{"compound": "copper diphosphide", "space_group": "P21/c, #14", "system": "+0.5% isotropic strain within the (010) plane", "method": "GGA-PBE", "remark": "doubtful", "mean in-plane stress σ_∥ (positive = tensile) [GPa]": 0.943}
{"compound": "Pb2Nb2O7", "space_group": "Fd-3m", "system": "-2.4% biaxial strain in the (001) plane, other dimensions held", "method": "GGA-PBE", "mean in-plane stress σ_∥ (positive = tensile) [GPa]": -8.978}
{"compound": "barium strontium tin oxide Ba2SrSn3O9", "space_group": "P4/mmm, #123", "system": "under biaxial strain of +3% in the (001) plane, other dimensions fixed", "method": "GGA-PBEsol", "mean in-plane stress σ_∥ (positive = tensile) [GPa]": 9.317}
{"compound": "K3B2Nb3O12", "space_group": "P31m", "system": "+1.6% biaxial strain in the (0001) plane", "method": "GGA-PBEsol", "mean in-plane stress σ_∥ (positive = tensile) [GPa]": 5.404}
{"compound": "ordered Ge1.5Si1.5N4", "space_group": "P-6, #174", "system": "+3% isotropic strain within the (0001) plane", "method": "GGA-PBEsol", "mean in-plane stress σ_∥ (positive = tensile) [GPa]": 13.19}
{"compound": "cadmium metasilicate", "space_group": "C2/m, #12", "system": "-3% isotropic strain within the (100) plane", "method": "GGA-PBE", "mean in-plane stress σ_∥ (positive = tensile) [GPa]": -5.136}
{"compound": "Ca4GeN4", "space_group": "P21/c, #14", "system": "+3% isotropic strain within the (010) plane", "method": "r²SCAN", "mean in-plane stress σ_∥ (positive = tensile) [GPa]": 5.330}
{"compound": "ordered SnSe0.25Te0.75", "space_group": "P4/mmm, #123", "system": "-1.5% isotropic strain within the (001) plane", "method": "r²SCAN", "mean in-plane stress σ_∥ (positive = tensile) [GPa]": -2.219}
{"compound": "magnesium cadmium zinc oxide MgCdZn2O4", "space_group": "P3m1, #156", "system": "under biaxial strain of -2.25% in the (0001) plane, other dimensions fixed", "method": "GGA-PBEsol", "mean in-plane stress σ_∥ (positive = tensile) [GPa]": -6.580}
{"compound": "marcasite-type FeP2", "space_group": "Pnnm", "system": "+3% biaxial strain in the (001) plane", "method": "GGA-PBEsol", "mean in-plane stress σ_∥ (positive = tensile) [GPa]": 14.11}
{"compound": "Ta2NbAsO10", "space_group": "Amm2, #38", "system": "under biaxial strain of +3% in the (001) plane, other dimensions fixed", "method": "GGA-PBE", "mean in-plane stress σ_∥ (positive = tensile) [GPa]": 5.494}
{"compound": "tungstic oxide", "space_group": "P4/nmm, #129", "system": "-3% isotropic strain within the (001) plane", "method": "GGA-PBEsol", "mean in-plane stress σ_∥ (positive = tensile) [GPa]": -13.11}
{"compound": "trigonal platinum dibismuthide", "space_group": "P31m, #157", "system": "-4.5% isotropic strain within the (0001) plane", "method": "r²SCAN", "mean in-plane stress σ_∥ (positive = tensile) [GPa]": -5.402}
{"compound": "iridium sesquiselenide", "space_group": "Pbcn, #60", "system": "+3% isotropic strain within the (001) plane", "method": "GGA-PBEsol", "mean in-plane stress σ_∥ (positive = tensile) [GPa]": 7.482}
{"compound": "tantalum tungsten molybdenum nitride Ta2W2MoN5", "space_group": "P3m1, #156", "system": "under biaxial strain of +2.4% in the (0001) plane, other dimensions fixed", "method": "GGA-PBEsol", "mean in-plane stress σ_∥ (positive = tensile) [GPa]": 18.34}
{"compound": "Sc2InGaO6", "space_group": "R3", "system": "-2.25% biaxial strain in the (0001) plane", "method": "GGA-PBEsol", "mean in-plane stress σ_∥ (positive = tensile) [GPa]": -8.764}